Calculated properties

We ran PBEsol on HSE06 geometries on interstitial vanadium (V, which isn't a vacancy) in zinc-blende SiGe in F-43m (an ordered alloy, charge 0, spin 1/2, about C3v symmetry, nucleus: Ge with 4 Si at 2.38 to 2.40 Å, 4.91 Å from the atom with the most spin) (remark: the ground state is unsure; the isotropic part lacks core polarization) and found that its isotropic ⁷³Ge hyperfine coupling a is -23.2 MHz and its axial ⁷³Ge hyperfine coupling b (A∥ = a + 2b) is -1.90 MHz.
When thermal ALD of Mo5Si3 on Si-terminated Mo5Si3(110) from MoCl4, then SiH4, then H2 (doses: 10 Pa for 2 s then 100 Pa for 10 s then 100 Pa for 10 s, with 5 s purges) is calculated with a mean-field microkinetic model on RPBE//rev-vdW-DF2 (worse than guessing on published processes) (remark: this model missed its lab check; some by-products' volatility is assumed; self-limited growth, off the film's composition; the amount may depend on the film's assumed reach), the net Mo growth per cycle (400 °C) is 3.1 atoms/nm² and the net Si growth per cycle (400 °C) is 6.2 atoms/nm².
We ran ωB97M-V/SMD//B3LYP-D4 on TS1 for H<sub>3</sub>O⁺ acid hydrolysis of the Si-O bond in SiF<sub>3</sub>-OSiH<sub>3</sub>, a SiO<sub>2</sub> cluster model, in water (1 further explicit water, etchant at 1 mol/L, associative path; at this point: Si-O forms) and found that its Si-O Wiberg bond order (bond to the leaving group) is 0.71, its intrinsic atomic orbital charge on the central Si is 2.08 e, its intrinsic atomic orbital charge on the leaving O is -0.99 e and its Si-O Wiberg bond order (forming bond) is 0.24.
We ran HSE06 on a W<sub>Hf</sub> center in ordered Hf<sub>0.5</sub>Zr<sub>0.5</sub>O<sub>2</sub> in Pc (polar orthorhombic phase, Hf and Zr in alternate (001) planes, charge +1, spin 1/2, about C1 symmetry, nucleus: Zr with 7 O at 2.02 to 2.27 Å, 3.42 Å from the atom with the most spin) (remark: hardly checked against measurements for such a metal; the isotropic part is numerically unsure by about 3 MHz; the isotropic part lacks core polarization) and found that its principal ⁹¹Zr hyperfine value (smallest in size) is -5.88 MHz, its principal ⁹¹Zr hyperfine value (middle in size) is -6.53 MHz and its principal ⁹¹Zr hyperfine value (largest in size) is -8.48 MHz.
When subsurface interstitial F under the Si-terminated IrSi(011) surface (axes b < a < c, the most weakly bound atom of an adsorbed layer of 5.1 F atoms/nm² (4 per cell), with the others left on the surface, most stable site 2.15 to 4.3 Å deep) is calculated with rev-vdW-DF2 (remark: a whole plane shifted sideways, so it may depend on the slab's size), the largest displacement of a host atom (in the cell, from all its F atoms together) is 0.76 Å and the strain energy of the host lattice (in the cell, from all its F atoms together) is 2.71 eV.
When an H atom (of a hydroxyl; nearest O at 0.979 and 2.63 Å; its O has Ga at 1.90 Å (which has 4 O), Zn at 2.20 Å (4 O), In at 2.34 Å (6 O); H at 1.88 Å) at two interstitial H from a split H2 (charge 0; as one H on metal and a hydroxyl; the metals nearest to either H are Zn at 1.6 Å, Zn at 1.9 Å, Ga at 2.3 Å, Zn at 2.5 Å and In at 2.7 Å) in amorphous mixed oxide of indium, gallium and zinc in the atomic proportions 3:1:2 is calculated with LAK on r2SCAN geometries (remark: such values missed their lab check, which had only other elements; a learned potential made the glass; includes a lasting rearrangement of the glass), the quadrupole coupling C_Q of ²H is 0.259 MHz and the field-gradient asymmetry η is 0.03.
When interstitial H near the interface of SiO<sub>2</sub> on the polar faces of GaN (Ga-face (0001) GaN against a-SiO<sub>2</sub>, interface 1, 1.8 Å into the amorphous side, neighbours 1 O (charge +1) or 1 Si (charge -1)) is calculated with HSE06 (remark: one site in one model), the net spin moment (charge state -1) is 0.00 μB, the length of the H atom's shortest bond, to Si (charge state -1) is 1.456 Å and the intrinsic atomic orbital (IAO) charge of the H atom (charge state -1) is -0.19 e.
When the reaction N2O* → NO* + N* on Mo(110) precovered with 2.9 (CH3)3CN per nm² (1.75 nm² cell) is calculated with r2SCAN+rVV10//rev-vdW-DF2 (remark: the same calculation in rev-vdW-DF2 missed its lab check on clean surfaces' barriers; an adsorbed state may be short-lived; it may split as it lands), the activation barrier from the adsorbed reactant is 0.04 eV.
When one impact of a neutral 50 eV Ar atom on clean (100) surface of TiN (incident normally, aim point 0.1 Å from the uppermost atom, N, path passing top-level N at 0.10 Å and Ti 2.2 Å below the top at 0.10 Å, slab at 0 K, depth is distance below the host's highest atom, negative above it) is calculated with r2SCAN molecular dynamics (remark: one trajectory, not a mean), the kinetic energy of the slab (at 0.8 fs) is 0.00 eV, the kinetic energy of the slab (at 5 fs) is 0.00 eV, the kinetic energy of the slab (at 9.2 fs) is 0.02 eV, the kinetic energy of the slab (at 13.5 fs) is 0.59 eV, the kinetic energy of the slab (at 18.4 fs) is 4.60 eV and the kinetic energy of the slab (at 20.7 fs) is 9.21 eV.
When Ge-Si bond oxidation in an aqueous medium with H<sub>2</sub>O<sub>2</sub> as the oxidizing agent (SiGe represented by a Ge(SiH<sub>3</sub>)<sub>2</sub>(OH)-SiH<sub>3</sub> cluster) (stepwise oxidative pathway, 1 M etchant, 3 added explicit waters) is calculated with ωB97M-V/SMD//B3LYP-D4 (remark: this method missed its lab check; ωB97M-V's barriers for Ge and SiGe are far above those from measured etch rates), the Gibbs energy barrier at 25 °C (largest rise from the reactants or any minimum reached first) is 82.1 kJ/mol, the log10 of the Eyring rate per bond in s⁻¹ (25 °C, 1 mol/L of etchant) is -1.6 and the log10 of the second-order Eyring rate constant per bond in L mol⁻¹ s⁻¹ (25 °C, dilute limit) is -1.6.
When the protonolysis reaction Mo(CH<sub>3</sub>O)Cl<sub>4</sub>(g) + CH<sub>3</sub>OH(g) → Mo(CH<sub>3</sub>O)<sub>2</sub>Cl<sub>3</sub>(g) + HCl(g) is calculated with PBE0-D3(BJ)//ωB97X-D3(BJ) (remark: the same calculation in ωB97M-V missed its lab check on transition metals' reaction enthalpies), the reaction enthalpy at 298 K is -21.5 kJ/mol.
When a gain peak (mostly the umbrella of CH3 bonded to C) in the infrared difference spectrum (after less before, reacting groups only, field normal to the surface, 20 cm-1 line width) of the step ZnEt2 → ZnEt* + Et* on clean Ru(0001) surface (cell covering 1.0 square nanometres) is calculated with r2SCAN+rVV10 (remark: not checked against measurements; the product may have lower forms), the infrared intensity gained (per cell, as that of one line of the same height) is 3.9 km/mol.
When pyridine adsorbed on AlN(10-10), with one OH on each top Al and one H on each top N (undissociated, 1.08 molecules/nm²) is calculated with r2SCAN+rVV10 (remark: not checked against measurements; the surface is metastable, as it has a lower form), the adsorption energy (negative if bound) is -0.60 eV.
When a Si atom (bonded to 3 O at 1.63 to 1.65 Å and 1 Si at 2.53 Å; 1.3 Å from the defect's centre; 4.6 Å into the amorphous SiO2 from the interface) at an O vacancy (charge 0; 5.6 Å into the amorphous SiO2 from the interface) in a stack of SiO2 on Si(001) (model 3) is calculated with PBEsol ΔSCF on HSE06 geometries (remark: atoms' shifts narrowly missed their lab check; one small model of the interface; the frozen core made Si's shifts 12% too large in test molecules), the core-level Si 2p binding-energy shift (relative to the same atom without the defect) is -0.57 eV, the initial-state part of the Si 2p shift (relative to the same atom without the defect) is -0.03 eV and the final-state (screening) part of the Si 2p shift (relative to the same atom without the defect) is -0.54 eV.
When the Vac<sub>Si</sub>–H<sub>i</sub> center in quartz (SiO<sub>2</sub>) in P3<sub>2</sub>21 (net spin moment: 1 μB for charge -2, 0 μB for charge -3, metastable defect configuration for charge -2) is calculated with HSE06 (remark: one charge is never the lowest (negative U); an unsure charge correction; such barriers missed their lab check, and real ones can be far lower), the classical capture barrier from the configuration-coordinate curves (electron capture at charge -2) is 0.88 eV, the Marcus capture barrier (electron capture at charge -2) is 1.03 eV and the Marcus capture barrier (hole capture at charge -3) is 1.60 eV.
When HCOOH adsorbed on a (111) iridium surface already carrying 3.1 acetylacetonate groups per square nanometer (1.61 nm² cell, acac: acetylacetonate) is calculated with RPBE//rev-vdW-DF2 (remark: the same calculation in rev-vdW-DF2 missed its lab check on clean surfaces; the layer rearranges into a lower form than its reference; the layer has a lower arrangement that the search missed; the search may have missed a lower arrangement of the layer; the clean surface's cell may differ in width; it binds differently on the clean surface), the change in adsorption energy from the clean surface (positive if weaker) is -0.25 eV.
We ran PBE0-D3(BJ)/SMD//B3LYP-D4 on the aqueous cleavage of the Si-Si bond of Si(OH)3-SiH2F (a cluster model of silicon) by HF (3 further explicit waters, etchant at 1 mol/L, associative path) (remark: this method missed its lab check; the change with temperature is unreliable) and found that its log10 of the Eyring rate per bond in s⁻¹ (80 °C, 1 mol/L of etchant) is -0.5.
We ran rev-vdW-DF2 on the reaction Ni(CH2CHCH2)Cp(g) + 3 SiH3N(CH3)2(g) → NiSi2(s) + CpH(g) + SiH3CH2CHCH2(g) + 3 HN(CH3)2(g) + H2(g) (remark: this method missed its lab check, putting depositions too far uphill) and found that its electronic reaction energy is -1.39 eV, its reaction free energy with each gas at 1 bar (200 °C) is -2.37 eV, its reaction free energy with each gas at 1 bar (300 °C) is -2.62 eV and its reaction free energy with each gas at 1 bar (400 °C) is -2.86 eV.
When a single indium vacancy near the interface of fully strained In<sub>0.5</sub>Ga<sub>0.5</sub>As on (001)-oriented InP (8.1 Å from the interface 1 plane, in In<sub>0.5</sub>Ga<sub>0.5</sub>As, coordinated to 4 As) is calculated with HSE06 (remark: one site in one model; shallow levels aren't counted; the defect moves or rebonds away from this site), the stable charge with the Fermi level at the VBM of In0.5Ga0.5As is 3 e and the stable charge with the Fermi level at the CBM of In0.5Ga0.5As is -2 e.
When a free-standing 1.14 nm thick (110) film of TiSi<sub>2</sub> in Cmcm (20 atomic planes, both surfaces truncated at the Si plane 0.40 Å above the next Si plane) is calculated with r²SCAN (remark: this method missed its lab check on elements' work functions), the work function is 5.02 eV.
When an O atom (neighbours Ga at 1.84 Å (which has 4 O), Zn at 1.90 Å (4 O), Zn at 1.96 Å (4 O)) in amorphous Ga-Zn mixed oxide with a molar Ga-to-Zn ratio of 1:1 (no defects, quench #5, broadening = 1 eV, energy calibrated to expt. ZnO peak) is calculated with LAK with a full core hole on r2SCAN geometries (remark: such values missed their lab check; a learned potential made the glass), the onset of the O K-edge absorption (where the cross-section reaches 0.25 Mb) is 531.99 eV, the centroid of the O K-edge absorption (over 528 to 548 eV) is 538.52 eV, the peak energy of the O K-edge absorption (1st of 3 peaks) is 535.6 eV, the peak energy of the O K-edge absorption (2nd of 3 peaks) is 537.4 eV and the peak energy of the O K-edge absorption (3rd of 3 peaks) is 546.9 eV.
We ran HSE06 on r2SCAN geometries on an In atom (bonded to 5 O; 3.86 Å from the defect) at interstitial H (charge -1; as H on metal; nearest metals Zn at 1.7 Å, In at 1.9 Å, Zn at 2.5 Å, Ga at 2.9 Å and In at 3.2 Å) in amorphous In-Ga-Zn oxide (In:Ga:Zn = 5:1:3) (remark: such values missed their lab check, which had only other elements; a learned potential made the glass; usually not the lowest form at this charge) and found that its quadrupole coupling C_Q of ¹¹⁵In is -288 MHz.
When an In atom (bonded to 5 O at 2.06 to 2.32 Å) (the higher in coupling of 2 such) in amorphous In-Ga-Zn oxide (In:Ga:Zn = 3:2:1) (defect-free, quenched sample 7) is calculated with r2SCAN with semicore states (remark: such values missed their lab check, which had only other elements; a learned potential made the glass), the quadrupole coupling C_Q of ¹¹⁵In is 497 MHz.
When the La<sub>Zr</sub>–Si<sub>Zr</sub> center in baddeleyite (ZrO<sub>2</sub>) (charge 0, spin 1/2, about C1 symmetry, nucleus: Zr with 7 O at 2.08 to 2.27 Å, 2.27 Å from the atom with the most spin) is calculated with DD-PBE0 on HSE06 geometries (remark: a lower, rearranged state exists; the isotropic part lacks core polarization), the axial ⁹¹Zr hyperfine coupling b (A∥ = a + 2b) is -0.35 MHz.